compound	symmetry	system	functional	result	experimental value
LaTa7O19	P-6c2	non-spin-polarized	r2SCAN	density 8.40 g/cm³; cohesive energy 7.42 eV/atom	-
tungstenite (WS2)	P63/mmc	-	r2SCAN+rVV10	density 7.48 g/cm³; energy above competing phases 6 meV/atom; cohesive energy 5.76 eV/atom	density 7.5 g/cm³ (hexagonal, 298 K), cohesive energy 5.78 eV per atom
Cu5Be5Zn2	P4mm	-	r2SCAN	density 6.66 g/cm³; energy above competing phases 46 meV/atom; cohesive energy 3.53 eV/atom; states at Fermi level 0.22 per eV per atom	-
Li2Ir	P6/mmm	-	PBEsol	density 8.78 g/cm³; energy above competing phases 50 meV/atom; states at Fermi level 0.21 per eV per atom	-
SnS	P41212	-	r2SCAN+rVV10	density 5.18 g/cm³; energy above competing phases 16 meV/atom; cohesive energy 3.78 eV/atom	SnS (Pnma): cohesive energy 682 kJ/mol (heats of formation); SnS (herzenbergite, Pnma): density 5.22 g/cm³
MgWMoN4	R3m	-	r2SCAN	density 8.91 g/cm³; energy above competing phases 31 meV/atom; cohesive energy 5.70 eV/atom	-
As2Te2Se	P21	-	r2SCAN+rVV10	density 5.51 g/cm³; energy above competing phases 37 meV/atom; cohesive energy 2.78 eV/atom	-
Li2Nb5Pd	P4mm	-	r2SCAN	density 7.05 g/cm³; energy above competing phases 86 meV/atom; states at Fermi level 0.96 per eV per atom	-
Na2BiAsS4	P1	-	r2SCAN+rVV10	density 4.06 g/cm³; energy above competing phases 35 meV/atom; cohesive energy 3.29 eV/atom	-
YVB4	P6/mmm	-	r2SCAN	density 5.25 g/cm³; energy above competing phases 58 meV/atom; cohesive energy 6.30 eV/atom; states at Fermi level 0.21 per eV per atom	-
CaPo	Fm-3m	-	r2SCAN+rVV10	density 6.02 g/cm³; cohesive energy 3.96 eV/atom	density 6.04 g/cm³ (halite type)
Sc2CSb	R-3m	-	r2SCAN	density 5.14 g/cm³; energy above competing phases 18 meV/atom; cohesive energy 5.41 eV/atom; states at Fermi level 0.27 per eV per atom	-
Se5S	P2/c	-	r2SCAN+rVV10	density 4.29 g/cm³; energy above competing phases 38 meV/atom; cohesive energy 2.73 eV/atom	-
GaAl3S6	Pc	-	r2SCAN	density 2.60 g/cm³; energy above competing phases 5 meV/atom; cohesive energy 4.27 eV/atom	-
HfTiN	Cmmm	-	r2SCAN	density 9.64 g/cm³; energy above competing phases 19 meV/atom; cohesive energy 6.67 eV/atom; states at Fermi level 0.42 per eV per atom	-
LiHoMgWN4	P21/c	-	r2SCAN	density 6.73 g/cm³; energy above competing phases 42 meV/atom	-